First-principles data

vacuum-separated HfO2 (001) slab containing 6 cation planes and constructed from the tetragonal structure (space group P42/nmc), 1 adsorbed NH3 per face per 25 Å² surface unit cell, indices based on a 3.6 × 3.6 × 5.2 Å unit cell | r2SCAN+rVV10 (remark: not checked against measurements; the film left that phase as it relaxed, and what it became depends on the search; sensitive to the arrangement of H; the k-mesh can miss a band edge) | ionization energy averaged over both surfaces: 5.97 eV | electron affinity averaged over both surfaces: 1.77 eV | theoretical band gap (counting any surface states): 4.20 eV
3-atom Ir cluster on α-cristobalite SiO2(101) with 4.9 Cl per 100 Å², most stable cluster geometry obtained, surface reaction not included | r2SCAN+rVV10 (remark: this method missed its lab check; an atom lies within the surface; rests on an intact structure that is metastable against reacting with the surface) | adatom detachment energy (one atom, final state an isolated adatom): 2.83 eV